DFT results

Calculations on Re at the Mo/β-Si$_3$N$_4$ coincidence phase boundary, (110) plane of Mo against (0001) plane of β-Si$_3$N$_4$ (substituting on the most open Mo site, one solute atom per 1.05 nm², matched at 15:2 surface cells, rotated by 19.5°, Si3N4 strained by 3.6% and 1.5%) with r2SCAN meta-GGA (remark: not checked against measurements; an idealized interface, with no sites tried inside the Si3N4) yield a segregation energy from a substitutional site in bulk Mo (negative if bound) of 0.33 eV.

With PBEsol (partly with r²SCAN force constants) + T-matrix and Boltzmann transport, we obtain for carbon in an interstitial position in diamond cubic silicon (space group Fd$\bar{3}$m) (neutral) (remark: the same calculation in r2SCAN missed its lab check; rough, as it's largely extrapolated to long waves; rough, as its electronic state depends on the k-points; rough, as it relaxed to another structure than r2SCAN's; that move may be an artifact of one k-point; rough, as its distortion may be an artifact of one k-point) a lattice thermal conductivity at 300 K (1e21 defects/cm³) of 15.7 W/(m K).

With PBEsol on rescaled r²SCAN geometries, we obtain for the bound Cl–vacancy pair, with the vacancy on the Rh site, in cubic rhodium aluminide (space group Pm$\bar{3}$m) (Cl next to 8 Al and 5 Rh, including the vacancy's formation, Cl taken from Cl2 gas, removed Rh referred to the pure element) (remark: not checked against measurements) a solution energy (without zero-point energy) of 4.21 eV and a solution energy (with zero-point energy from r2SCAN) of 4.22 eV.

Calculations on AlN (wurtzite), La content 16.7% of cation sites ((0001) film at -3% biaxial strain, one quasi-random Al40La8N48 cell, uniform polarization reversal through the layered hexagonal structure) with r²SCAN+rVV10 yield a volume per cation site (at the transition state) of 24.48 Å³, a c/a ratio (at the transition state) of 1.812 and a calculated band gap (at the transition state) of 1.54 eV.

With RPBE//rev-vdW-DF2, we obtain for the decomposition of surface-bound SiH$_4$ to surface-bound SiH$_3$ and H on Mo(110) with 5.3 coadsorbed Cl atoms per nm² (1.12 nm² cell) (remark: not checked against measurements; the layer rearranges into a higher form than its reference, and a lower one may exist; it may split as it lands) a reaction energy (each species adsorbed separately) of -0.53 eV.

With PBE0-D3(BJ)//ωB97X-D3(BJ), we obtain for the gas-phase dissociative electron attachment e⁻ + Ru(allyl)I(CO) → RuI(CO) + allyl⁻ (remark: not checked against measurements; a ground state's spin is unsure) a thermochemical threshold energy at 0 K of 2.81 eV.

Calculations on a vanadium atom occupying a silicon lattice site in β-silicon nitride (space group P6$_3$/m) with DD-RSH-CAM yield a distance from the V atom to its nearest neighbour, N (charge -2) of 1.99 Å and a displacement of the V atom from the lattice site (charge -2) of 0.16 Å.

Calculations on the reaction HfCp(NMe2)3 → HfCp(NMe2)3* (between the inhibitors; HfCp(NMe2)3 = (cyclopentadienyl)tris(dimethylamido)hafnium) at a full inhibitor layer of 1,3-dimethylimidazol-2-ylidene (bound by IMe + H* → C5H9N2*; 0.8 per nm²) on a-HfO$_2$ (6.7 OH/nm²) (1.19 nm² cell) with optB88-vdW//r²SCAN+rVV10 (remark: not checked against measurements; one patch of a glass that a learned potential made; the top may be a constrained point on the way into the layer) yield a transition-state energy (relative to the separated reactants) of -1.06 eV and an activation barrier (from the adsorbed state) of 0.31 eV.

Calculations on O interstitial in a TiN(001)-electroded amorphous ZrO$_2$ stack with 5.2 extra O atoms per nm² of area (2.3 Å inside the electrode from interface 1, 8.6×10¹³ per cm²) with LAK (remark: one site in one model; the defect moves or rebonds away from this site; includes a wider rearrangement of the stack; another form of the defect shifts it differently; only its sign was checked against measurements) yield a shift of the electron barrier (positive if the effective work function rises) of -0.09 eV.

With r2SCAN meta-GGA, we obtain for interstitial H in amorphous In-Ga-Zn oxide (In:Ga:Zn = 10:1:1) (177-atom sample no. 5, Fermi level at the conduction band minimum, against ½H2) (remark: a learned potential made the glass; not checked against measurements) a formation energy at the most stable site (charge +1) of -1.71 eV and a formation energy at the most stable site (charge -1, counting only the hydride at -1) of 1.17 eV.

Calculations on WCl$_6$(a) + Si(a) → WCl$_5$(a) + SiCl(a) on tetragonal WSi$_2$(112) (Si-terminated) with r²SCAN+rVV10//rev-vdW-DF2 (remark: this method puts whole depositions too far uphill) yield a reaction energy (each species adsorbed separately) of -1.08 eV.

Calculations on the gas-phase ion-pair formation e⁻ + PI2 → PI⁺ + I⁻ + e⁻ with CCSD(T)//ωB97X-D3(BJ) (remark: not checked against measurements) yield a thermochemical threshold energy at 0 K of 7.55 eV.

Calculations on an O atom (bonded to 1 In, 1 Ga and 1 Zn; 3.79 Å from the defect) at an O vacancy holding one H (charge +1; as H on metal; the missing O was bonded to 1 In and 3 Zn; nearest metals Zn at 2.0 Å, In at 2.1 Å, Zn at 2.4 Å, Zn at 2.5 Å and Zn at 3.4 Å) in amorphous phase of In-Ga-Zn-O with 3:1:2 cation stoichiometry with LAK on r²SCAN geometries (remark: such values missed their lab check; a learned potential made the glass) yield a quadrupole coupling C_Q of ¹⁷O of 4.54 MHz.

With ωB97M-V//ωB97X-D3(BJ), we obtain for the gas-phase dissociation RuH2(PF3)4⁺ → RuH2(PF3)3⁺ (rearranged) + PF3 (remark: not checked against measurements) a dissociation energy at 0 K of 0.91 eV.

With transition-state theory on HSE06-D3(BJ)//r²SCAN+rVV10, we obtain for SiHCl3 adsorbed on dried amorphous SiO$_2$ surface exposing strained Si sites (free OH density 1.4 nm⁻²) (1.45 nm² cell) (remark: not checked against measurements; one patch of a glass that a learned potential made; the slab has a lower form) a Arrhenius activation energy of molecular desorption (250 °C) of 0.60 eV, a log10 of the rate constant of molecular desorption in s⁻¹ (150 °C) of 8.8, a log10 of the rate constant of molecular desorption in s⁻¹ (250 °C) of 10.2, a log10 of the rate constant of molecular desorption in s⁻¹ (350 °C) of 11.1 and a log10 of the rate constant of molecular desorption in s⁻¹ (450 °C) of 11.8.

Calculations on an O atom (bonded to 2 In and 2 Ga; 3.20 Å from the defect) at an O vacancy holding two H (charge +2; as one H on metal and a hydroxyl; the missing O was bonded to 2 In and 1 Zn; nearest metals In at 2.1 Å, In at 2.1 Å, Zn at 2.6 Å, Zn at 3.6 Å and Zn at 3.6 Å) in low-density amorphous structure of InGaZnO$_4$ at 5.53 grams per cubic centimetre with r2SCAN meta-GGA (remark: not checked against measurements; a learned potential made the glass; without the cell's charged background, about 0.2 eV higher per unit of positive charge; with the core hole its sign may differ) yield an initial-state O 1s binding-energy shift (relative to its element's mean in the defect-free film) of 0.65 eV and an initial-state O 1s binding-energy shift (relative to the same atom without the defect) of 0.05 eV.

Calculations on an O atom (neighbours In at 2.09 Å (which has 4 O), In at 2.19 Å (5 O), In at 2.37 Å (6 O), In at 2.46 Å (6 O); 2.35 Å from the defect) at an O vacancy (charge +1; the missing O was bonded to 4 In; nearest metals In at 2.0 Å, In at 2.2 Å, In at 2.3 Å, In at 2.7 Å and In at 3.4 Å) in non-crystalline In$_2$O$_3$ with LAK on r²SCAN geometries (remark: a learned potential made the glass; it may ionize in a larger cell; this form is never the stable one in HSE06) yield a net s spin on the atom (in its PAW sphere) of 0.004 electrons and a net p spin on the atom (in its PAW sphere) of 0.048 electrons.

Calculations on C solute at an asymmetric (8 $\bar{9}$ 1 5)/(4 $\bar{3}$ $\bar{1}$ $\bar{1}$5) boundary (θ = 86°) in HCP Ru (lowest arrangement found, 1.93 solute atoms per nm²) with RPBE (remark: not checked against measurements) yield a segregation energy from its most stable site in bulk Ru (negative if bound) (mean per solute atom) of -1.36 eV.

With RPBE, we obtain for the Au vacancy on Al-terminated fluorite AuAl2(111) (ideal cut, lowest-energy termination) (remark: the same calculation in r2SCAN missed its lab check on pure metals' adatoms; its lowest form is Al vacancy plus Al on Au's site; a lower path may exist; this ideal face wouldn't be stable in equilibrium) a migration barrier of 1.12 eV, an activation energy of diffusion, formation plus migration (stoichiometric crystal at 300 °C) of 1.96 eV and a saddle-point energy relative to the unreconstructed defect of 0.42 eV.

Calculations on an In atom (bonded to 5 O; to 6 O without the defect; 3.89 Å from the defect) at interstitial H (charge -1; as a hydroxyl; nearest metals Ga at 2.5 Å, In at 2.7 Å, Ga at 2.8 Å, In at 3.0 Å and Zn at 3.1 Å) in amorphous In-Ga-Zn oxide (In:Ga:Zn = 1:1:2) with r2SCAN meta-GGA (remark: such values missed their lab check, which had only other elements; a learned potential made the glass; the structure isn't a minimum in HSE06; metals trap two of the electrons, and in HSE06 such forms are almost never as stable as charge +1; includes a lasting rearrangement of the glass) yield a quadrupole coupling C_Q of ¹¹⁵In of -172 MHz and a field-gradient asymmetry η of 0.46.

Calculations on AlH(CH3)2 adsorbed on Al-terminated Al3Ta(110) with r²SCAN+rVV10//rev-vdW-DF2 (remark: the same calculation in rev-vdW-DF2 missed its lab check) yield an adsorption energy (negative if bound) of -1.96 eV and a formation energy (against Al(s), CH4(g) and H2(g)) of 0.00 eV.

With RPBE + transition-state theory with r²SCAN vibrations, we obtain for orthorhombic iridium monosilicide (space group Pnma) (stoichiometric crystal) (remark: the same calculation in r2SCAN missed its lab check on diffusion in compounds; the perfect crystal would probably distort at 0 K; a lower path may exist; the crystal distorts easily, so it may depend on the cell; may not be converged with the cell's size) a Arrhenius activation energy at 300 °C of the net-transport (not tracer) diffusivity of Si (along a) of 3.15 eV, a log10 of the net-transport (not tracer) diffusivity of Si in cm²/s at 100 °C (along a) of -46.8, a log10 of the net-transport (not tracer) diffusivity of Si in cm²/s at 300 °C (along a) of -31.9 and a log10 of the net-transport (not tracer) diffusivity of Si in cm²/s at 400 °C (along a) of -27.8.

Calculations on the HF-assisted reaction of H2O with Si(OSiH$_3$)$_3$-F (a fluorinated SiO$_2$ model cluster) that breaks the Si-F bond in aqueous solution (3 further explicit waters, etchant at 1 mol/L, associative path) with ωB97M-V/SMD//B3LYP-D4 (remark: this method missed its lab check) yield a Gibbs energy barrier at 25 °C (largest rise from the reactants or any minimum reached first) of 81.2 kJ/mol, a log10 of the Eyring rate per bond in s⁻¹ (25 °C, 1 mol/L of etchant) of -1.4 and a log10 of the second-order Eyring rate constant per bond in L mol⁻¹ s⁻¹ (25 °C, dilute limit) of -1.4.

Calculations on gaseous IrOF3 (name: trifluorooxoiridium) with CCSD(T)//ωB97X-D3(BJ) (remark: not checked against measurements; a ground state's spin is unsure) yield an adiabatic electron affinity of 4.01 eV and an anion vertical detachment energy of 4.54 eV.

With r²SCAN+rVV10, we obtain for the reaction O-H* + Ru(EtCp)2 → O-Ru(EtCp)* + EtCpH (Ru(EtCp)2 = bis(ethylcyclopentadienyl)ruthenium) at a full inhibitor layer of aniline (bound by aniline + OH* → C6H6N* + H2O; 3.6 per nm²), less one molecule per cell, on wurtzite CoO(0001) with 5.7 bridging OH per nm² (a model of cobalt's native oxide) (1.40 nm² cell) (remark: the reference layer relaxed to a lower form) a reacting H-C distance at the transition state of 1.43 Å, a reacting Ru-O distance at the transition state of 3.39 Å, a reacting O-H distance at the transition state of 1.26 Å, a reacting Ru-C distance at the transition state (shortest of 5) of 2.26 Å and a reacting Ru-C distance at the transition state (longest of 5) of 3.45 Å.

With DFT-LDA, we obtain for AlN (wurtzite), Gd content 8.33% of cation sites (stress-free, one quasi-random Al44Gd4N48 cell) a longitudinal sound speed along c at open circuit of 9.41 km/s.

With ωB97X-D3(BJ), we obtain for the reactant complex of the gas-phase ligand exchange Cu(P(CH3)3)(acac) + AlH3 → CuH(P(CH3)3) + AlH2(acac) (singlet; acac: acetylacetonate) an entropy at 298 K and 1 bar relative to the separated reactants of -161.3 J/(mol K) and a total Hirshfeld charge on the first reactant's atoms of 0.34 e.

Calculations on a neutral As atom on Si's site in chlorine-covered silicon (001) 2×1 surface (2.36 nm² cell) with r²SCAN+rVV10 (remark: this method missed its lab check) yield a segregation energy from the ninth atomic layer to the sixth atomic layer (negative if favourable) of 0.01 eV and a segregation energy from the ninth atomic layer to the top atomic layer, with that site's Cl gone to the gas as ½ Cl2 (negative if favourable) of 0.85 eV.

Calculations on gaseous NbO(NH2)3 (name: triamidooxoniobium) with ωB97M-V//ωB97X-D3(BJ) (remark: not checked against measurements; a structure keeps a stray imaginary mode) yield a vertical ionization energy of 8.99 eV, an adiabatic ionization energy of 8.79 eV and an adiabatic electron affinity of 0.12 eV.

With r²SCAN-D4//ωB97X-D3(BJ), we obtain for the gas-phase dissociation VO(OMe)2 → V(OMe)2 + O (remark: not checked against measurements) a bond dissociation energy at 0 K of 6.42 eV.

With PBE0-D3(BJ), we obtain for gaseous (CH3)2NNH2 a longest N-H distance of 1.02 Å.

Calculations on gaseous GeCl(NH2)2 (name: diamidochlorogermanium) with PBE0-D3(BJ)//ωB97X-D3(BJ) (remark: not checked against measurements) yield a vertical ionization energy of 8.32 eV, an adiabatic ionization energy of 6.87 eV, a vertical electron affinity of 1.39 eV, an adiabatic electron affinity of 2.31 eV and an anion vertical detachment energy of 3.33 eV.